Calculated properties

Q: What does DD-PBE0 on HSE06 geometries give for a substitutional Tc atom (Tc_C) in cubic diamond (C) (charge 0, spin 1/2, about D2d symmetry, nucleus: Tc with 12 C at 1.83 to 2.59 Å, part of the defect and with the most spin) (remark: transition-metal guests' couplings missed their lab check; the orbital term is left out, and may be large)?
A: The a_iso for technetium-99 is -191 MHz and the technetium-99 anisotropic hyperfine coupling b (A∥ = a + 2b) is 116 MHz.

Task: estimate the ωB97M-V//r²SCAN+rVV10 result for the reaction O-TiCl3* + H2O → O-TiCl2(OH)* + HCl (co-reactant's ligand exchange; following O-H* + TiCl4 → O-TiCl3* + HCl; the grafted Ti is bonded to one O and one OH of the surface) on amorphous InGaZnO4 with 6.9 OH per nm² (1.16 nm² cell) (remark: r2SCAN+rVV10 missed its lab check on barriers; one patch of a glass that a learned potential made).
Answer: E_act, greatest rise from an energy minimum to a first-order saddle point 0.69 eV, apparent activation energy (TS relative to the separated reactants) -0.12 eV and reverse barrier (largest rise from a minimum to a saddle) 0.26 eV

Q: What does DD-r²SCAN give for C substituting for O (C_O) in A-La2O3 (total magnetic moment 1 μB for q = +5 and 0 μB for q = +4, metastable configuration at q = +4) (remark: one charge is never the lowest (negative U); an unsure charge correction; such values missed their lab check)?
A: The structural relaxation energy of the q = +5 state from the atomic positions of the q = +4 state is 1.71 eV, the Huang–Rhys factor on the q = +5 potential energy surface, starting from the q = +4 structure is 42, the effective phonon energy at charge +5, +5/+4 configuration coordinate is 38 meV, the structural relaxation energy of the q = +4 state from the atomic positions of the q = +5 state is 1.51 eV, the Huang–Rhys factor on the q = +4 potential energy surface, starting from the q = +5 structure is 35 and the effective phonon energy at charge +4, +5/+4 configuration coordinate is 40 meV.

Task: estimate the BEEF-vdW on rev-vdW-DF2 geometries result for an ordered monolayer of the thiol C6H6S (R-SH → RS* + ½ H2, R = phenyl) on bare Ni(111) substrate (4.81 molecules/nm², 2 per cell) (remark: this kind of calculation missed its lab check; such changes were mostly too negative).
Answer: work function change upon coating -1.73 eV

Q: What does B3LYP-D4/C-PCM give for TS2 for aqueous In–P hydrolysis of In(OH)2(H2O)-PH2 (InP cluster model) by H2O (no further explicit waters, etchant at 1 mol/L, hydrolysis; at this point: In-P breaks)?
A: The In-P bond distance (bond to the leaving group) is 3.825 angstrom and the magnitude of the imaginary vibrational frequency is 43 cm-1.

Task: estimate the RPBE//rev-vdW-DF2 result for the reaction NH2* + O* → NH* + OH* on Al-terminated NiAl(100) (remark: not checked against measurements).
Answer: reaction energy relative to isolated adsorbed species, without coadsorbate interactions 0.81 eV

Task: estimate the r²SCAN result for C on As's site next to Ga on As's site in zinc-blende GaAs (F-43m) (charge +1, atom: Ga with 4 Ga at 2.41 to 2.73 Å, part of the defect) (remark: the ground state's spin is unsure).
Answer: ground-state partial charge on gallium from Bader analysis 0.03 e

Q: What does rev-vdW-DF2 give for the surface reaction MoCl4(ads) + SiCl3(ads) → MoCl3(ads) + SiCl4(ads) on Si-terminated Mo5Si3(110) (remark: this method puts whole depositions too far uphill; a bond is so stretched that an adsorbate may be little more than its pieces)?
A: The reaction energy relative to isolated adsorbed species, without coadsorbate interactions is 0.26 eV.